First-principles data

formula, space group, system, theory, remark, result
tetragonal AlBa₄Ga₃Mg₄, I4mm, -, DFT (PBEsol), -, formation energy from the elements -0.28 eV per atom
monoclinic B₂₀Na₃, P2/m, "fluorine substitutional on boron (site 2 of 6), 1 in 40", DFT (PBEsol), -, substitution energy E_sub 0.62 eV
monoclinic GeO₄Sn, C2/m, "neutral vacant oxygen site (next to 1 Ge and 2 Sn), 36-atom cell, from the pure elements", r²SCAN+rVV10, doubtful: it includes the strain energy of another functional's geometry, E_form 4.63 eV
AuAgIn, -, "(001) film, about 9 Å thick", r2SCAN meta-GGA, -, electron work function 4.50 eV